Calculated properties

According to r²SCAN on HSE06 geometries, the point defect Hf_Al in 2H-AlN (charge 0, spin 1/2, about Cs symmetry, nucleus: Al with 4 N at 1.87 to 1.90 Å, 5.27 Å from the atom with the most spin) has a quadrupole coupling constant CQ(²⁷Al) of 2.14 MHz and a Voronoi spin population of the atom of 0.008 electrons.
At the DD-PBE0 on HSE06 geometries level, the point defect Rh_i in α-Al2O3 (charge +2, spin 1/2, about Ci symmetry, nucleus: Al with 6 O at 1.80 to 2.10 Å, 2.86 Å from the atom with the most spin, mean of 2 alike) shows a quadrupole coupling constant CQ(²⁷Al) of 2.76 MHz and a Voronoi spin population of the atom of -0.002 electrons.